Computed values

According to HSE06, the $\mathrm{F_{i}}$–$\mathrm{Zn_{Ga}}$ complex in wurtzite gallium nitride (most stable geometry for each charge state) (remark: the pair may not be bound; a charge isn't stable at this strain; not checked against measurements) has a transition level above the valence band top at +2% biaxial strain in the (001) plane (-1/-2) of 1.269 eV. At the rev-vdW-DF2 level, a 2-atom Ir cluster on the bare m-ZrO$_{2}$($\bar{1}$11) surface (most stable configuration found, no reaction with the surface) (remark: the same calculation in r2SCAN+rVV10 missed its lab check; rests on an intact structure that is metastable against reacting with the surface) shows a binding energy per atom against isolated adatoms (positive if bound) of 1.12 eV, an energy to detach one atom as an isolated adatom of 2.24 eV, an energy per atom relative to the bulk metal of 3.31 eV and a binding energy per atom against free atoms (positive if bound) of 4.39 eV.